Simulation summary

the orthorhombic La₂AgBiS₅ (101) surface in Pnma (top layer 2 S, then S, from the bulk band edges) was studied in r2SCAN, where its electron affinity (EA) equals 4.44 eV. Within HSE06, the tetragonal Ag₂HgGeS₄ (101) surface in I-42m (top layer half a plane of Hg, then S, from the bulk band edges) is found to have an electron affinity (EA) of 4.87 eV. the trigonal SrMg₂P₂ (10-12) surface in P-3m1 (top layer half a plane of Sr, then Mg, from the bulk band edges) was studied in HSE06, where its electron affinity (EA) equals 1.57 eV. the monoclinic LaY₇O₁₂ (001) surface in C2/c (top layer Y₄O₆, then O, from the bulk band edges) was studied in r2SCAN, where its electron affinity (EA) equals 0.51 eV. the tetragonal Hf₂NiRuSb₂ (101) surface in I-42d (top layer HfSb, then Ru, HfSb and Ru, from the bulk band edges) was studied in HSE06, where its electron affinity (EA) equals 3.72 eV. Within r2SCAN+rVV10, the (10-10) surface of wurtzite MgSe in P63mc (ending in MgSe over MgSe, from the bulk band edges) is found to have an electron affinity (EA) of 3.29 eV. Within r2SCAN, the orthorhombic RbF·H₂O (100) surface in Pnma (top layer Rb, then F, from the bulk band edges) is found to have an electron affinity (EA) of -0.57 eV. Measurements on SnS (Pnma) find an electron affinity of 3.65 eV (single crystal, 300 K, XPS and IPES). The (101) surface of alpha-SnS in Pnma (ending in Sn over Sn and S, from the bulk band edges) was studied in r2SCAN+rVV10, where its electron affinity (EA) equals 3.78 eV. the orthorhombic HgZn₃Se₄ (100) surface in Pmn2₁ (top layer HgZnSe₂, then Se, from the bulk band edges) was studied in r2SCAN+rVV10, where its electron affinity (EA) equals 4.58 eV. Within r2SCAN+U, the (10-1) surface of Cs2CrH4F10 in P21/c (ending in H over F, F and F, from the bulk band edges) is found to have an electron affinity (EA) of 6.89 eV. Within HSE06, the (11-23) surface of SmFe3(BO3)4 in R32 (ending in O (out of BO) over half a plane of B, Sm, half a plane of O, O, O, half a plane of Fe, BO, 2 O, half a plane of O and Fe, from the bulk band edges) (remark: 4f levels left out) is found to have an electron affinity (EA) of 4.01 eV. Within r2SCAN+rVV10, the (001) surface of CsErSiS4 in P212121 (ending in Cs over S, from the bulk band edges) (remark: 4f levels left out) is found to have an electron affinity (EA) of 0.58 eV. Within HSE06, the rhombohedral LaIr₃Si₇ (11-23) surface in R-3c (top layer Si, then 2 Si, from the bulk band edges) is found to have an electron affinity (EA) of 3.94 eV. Within r2SCAN, the orthorhombic InTaO₄ (010) surface in Pnc2 (top layer O, then O, from the bulk band edges) is found to have an electron affinity (EA) of 5.11 eV. the tetragonal GeSiS₄ (001) surface in I-4 (top layer half a plane of Ge, then 2 S, from the bulk band edges) was studied in HSE06, where its electron affinity (EA) equals 3.85 eV. the α-MnMoO₄ (110) surface (top layer O, then O and Mn₂O₄, from the bulk band edges) was studied in HSE06, where its electron affinity (EA) equals 2.93 eV. the monoclinic Sr₂ZnSbN (10-1) surface in P2₁/m (top layer Sb, then Sr, from the bulk band edges) was studied in HSE06, where its electron affinity (EA) equals 2.67 eV. the orthorhombic TcP₃ (011) surface in Pnma (top layer P, then TcP₂, from the bulk band edges) was studied in HSE06, where its electron affinity (EA) equals 4.13 eV. The (001) surface of orthorhombic LaGaO3 in Pnma (ending in 2 O over O, from the bulk band edges) was studied in r2SCAN, where its electron affinity (EA) equals 2.13 eV. The (001) surface of Ca2VN3 in C2/c (ending in N over Ca, from the bulk band edges) was studied in r2SCAN, where its electron affinity (EA) equals 2.73 eV. Within r2SCAN, the (112) surface of kesterite Ag2ZnGeS4 in I-4 (ending in S over 2 S, from the bulk band edges) is found to have an electron affinity (EA) of 4.96 eV. Within r2SCAN, the monoclinic La₁₁Y₅O₂₄ (001) surface in C2 (top layer LaO₂, then LaYO₂, LaO₂, LaO₂, Y₂O₂, LaO₂, LaO₂ and La₂O, from the bulk band edges) is found to have an electron affinity (EA) of 0.67 eV. Within HSE06, the rhombohedral CdZnTeSe (01-18) surface in R3m (top layer ZnTe, then CdSe, from the bulk band edges) is found to have an electron affinity (EA) of 4.10 eV. the orthorhombic Cs₂Zn(N₃)₄ (010) surface in Pca2₁ (top layer Cs (out of Cs₂N₂), then half a plane of N, half a plane of N, half a plane of N, CsN₂ (out of Cs₂N₂) and N, from the bulk band edges) was studied in HSE06, where its electron affinity (EA) equals -0.09 eV.